DFT-HSE06 run on Y4AsTe3 in I4/mmm, (100) surface, 6.0 Å film finished: work function φ = 3.14 eV
DFT-PBEsol run on (10-10)-oriented Ca3 Ga3 Ge2 Mn1 surface in P-62m, 6.0 Å thick finished: work function φ = 3.27 eV
DFT-PBEsol run on Ni2MnIn in Fm-3m, (110) surface, 8.4 Å film finished: work function φ = 4.56 eV
SOGGA run on Ge1 La2 Pd2, thin (100)-oriented layer, ~11 Å thick, indexed on the ordered crystal's axes finished: work function φ = 2.72 eV
DFT-r2SCAN run on FePt (iron platinum) in C2/m, (100)-oriented surface, 8.6 Å thick finished: work function φ = 4.89 eV
vdW-DF-cx run on AgAl3 in Pmmn, (100) surface, 5.8 Å film (remark: doubtful) finished: work function φ = 3.96 eV
DFT-PBEsol run on Cu1 La2 Ni1 O6, thin (11-20)-oriented layer, about 11 Å thick, with nitrogen in place of the outermost oxygen finished: work function φ = 5.23 eV
DFT-PBEsol run on (101)-oriented Al2 Co3 Nb1 surface in P4/mmm, 10.6 Å thick finished: work function φ = 4.18 eV